First-principles data

[r2SCAN meta-GGA] orthorhombic MnOs (No. 51), (101) surface: γ_surf = 2.76 J/m2
[HSE06 hybrid DFT] monoclinic indium digermanate: computed minimum direct energy gap = 3.82 eV; vs observed: band gap = 4.43 eV
[r2SCAN+U] Ga4V2O9 (C2/c) (remark: the magnetic order is undecided): maximum on-site magnetic moment = 1.51 μB, μ_0M_s = 0.32 T, E(lowest non-FM order) − E(FM) = -1 meV per magnetic atom
[r2SCAN+rVV10] orthorhombic MgGe2Sb2 (No. 63), (010) surface: γ_surf = 0.40 J/m2
[r2SCAN+rVV10] orthorhombic Sn3S (No. 25): calculated density = 6.07 g/cm^3, E_hull (compound itself excluded from the hull) = 106 meV/atom, energy of cohesion = 3.49 eV atom⁻¹, DOS(E_F) = 0.34 per eV per atom
[Meep, on r2SCAN] orthorhombic DyMnGe (No. 62): photomask dense-line image contrast = 94.5 %, reticle-induced offset in best focus between two pitches = 7.5 nm
[r2SCAN meta-GGA] orthorhombic LaNiHg (No. 63): formation energy per atom = -0.43 eV atom⁻¹
[r2SCAN meta-GGA] tetragonal Mn6AlSi (No. 123): principal plasma energy ratio ħω_p,mid/ħω_p,max = 1, α_sol (flat surface) = 46 %, daylight transmittance at a film thickness of 10 nm = 21 %, localized surface plasmon resonance quality factor −ε_1/ε_2 at 633 nm = 0.00, reflectance R at λ = 633 nm = 53 %, 633 nm reflectivity contrast between light polarizations = 5 points
[r2SCAN+rVV10] hexagonal ZrMoN2 (No. 194), temperature: 300, grain: 20 (remark: without scattering by electrons; metallic, and in good metals electrons carry most of the heat; the lattice part leaves out scattering by electrons, so may be too high): lattice contribution to the thermal conductivity at 300 K, maximized over direction (Boltzmann equation, r2SCAN functional) = 33.00 W/mK, isotopically pure average lattice thermal conductivity at 300 K (r2SCAN, BTE) = 33.06 W/mK, lattice thermal conductivity along the a axis at 300 K from the Boltzmann transport equation with r2SCAN = 33.00 W/mK, lattice thermal cond. κ_latt ∥ b (T = 300 K, r2SCAN, Boltzmann eq.) = 33.00 W/mK, κ_ph ∥ c (300 K, BTE, r2SCAN) = 13.41 W/mK
[r2SCAN+rVV10] ScPt2Si (Cmcm), (132) surface: electron work function = 4.16 eV
[r2SCAN meta-GGA] PdSe (P42/mmc): formation energy per atom = -0.35 eV atom⁻¹
[r2SCAN+rVV10] tetragonal SnTe3 (No. 123): formation energy per atom = -0.09 eV atom⁻¹
[HSE06 with spin-orbit coupling] beta-trisilicon tetranitride (No. 176): difference between the direct and fundamental band gaps (HSE06+SOC) = 0.23 eV, spin–orbit lowering of the HSE06 gap E_g = 0.00 eV
[r2SCAN meta-GGA] orthorhombic MgBe2Te3 (No. 36), temperature: 300: κ_ph ∥ c (300 K, BTE, r2SCAN) = 18.33 W/mK
[r2SCAN meta-GGA] face-centered cubic osmium: calculated density = 22.45 g/cm^3, E_hull (compound itself excluded from the hull) = 156 meV/atom, energy of cohesion = 7.96 eV atom⁻¹, DOS(E_F) = 0.75 per eV per atom; vs observed: Os (P63/mmc): cohesive energy = 188 kcal/mol, or 8.15 eV per atom (enthalpy of formation of gaseous atoms at 298 K); Os (hcp, P63/mmc): density = 22.7 g/cm³ (293 K)
[r2SCAN+U] triclinic Li4Fe(As3O9)2·4H2O (No. 2): calculated density = 3.17 g/cm^3, E_hull (compound itself excluded from the hull) = 53 meV/atom